Calculated properties

- Cd3Zn3S4Se2 [P3m1], As substituting for S (site 1 of 4), 1 in 12: DFT (PBE) length of lattice vector a 4.079 angstrom, c-axis length 20.30 angstrom, doped-site bond distance d_avg, averaged over the 4 nearest neighbours 2.544 angstrom, relative change in volume per atom 0.670 %
- monoclinic Al2AsSb [Cm, monoclinic]: DFT (PBEsol) length of lattice vector a 7.253 angstrom, b 4.188 angstrom, c-axis length 7.272 angstrom, mass per unit volume 3.996 g cm⁻³, mean nearest-neighbor separation 2.518 angstrom, avg. distance from As to its 4 NNs 2.512 angstrom
- monoclinic AlIn5As6 [Cm, monoclinic]: DFT (PBEsol) length of lattice vector a 7.367 angstrom, b 12.76 angstrom, c-axis length 7.371 angstrom, mass per unit volume 5.339 g cm⁻³, mean nearest-neighbor separation 2.559 angstrom, angle β between the conventional lattice vectors a and c 109.4 deg
- tetragonal Zr2GeSiO8 [P-4m2, tetragonal], Al replacing Zr, on 1 of 4 sublattice sites: DFT (PBEsol) length of lattice vector a 5.827 angstrom, c-axis length 8.214 angstrom, doped-site bond distance d_avg, averaged over the 4 nearest neighbours 1.736 angstrom, relative change in volume per atom -5.045 %
- rhombohedral InAlPAs [R3m, rhombohedral], Pb replacing Al, on 1 of 7 sublattice sites: r2SCAN meta-GGA length of lattice vector a 4.145 angstrom, c-axis length 20.13 angstrom, doped-site bond distance d_avg, averaged over the 4 nearest neighbours 2.771 angstrom, relative change in volume per atom 3.029 %
- Ta2NbCo9 [P-3m1]: DFT (PBE) length of lattice vector a 5.145 angstrom, c-axis length 6.303 angstrom, mass per unit volume 11.32 g cm⁻³, mean nearest-neighbor separation 2.570 angstrom, shortest interatomic contact 2.570 angstrom
- D019 Mg3Cd: DFT (PBE) length of lattice vector a 6.302 angstrom, c-axis length 5.100 angstrom; vs measured: a = 6.27 Å (Ni3Sn type)
- Ga2Al3As4Sb [Cm], Mg substituting for Al (next to 3 As and 1 Sb), 1 in 9: DFT (PBEsol) length of lattice vector a 7.077 angstrom, b 4.089 angstrom, c-axis length 16.99 angstrom, doped-site bond distance d_avg, averaged over the 4 nearest neighbours 2.609 angstrom, relative change in volume per atom 0.786 %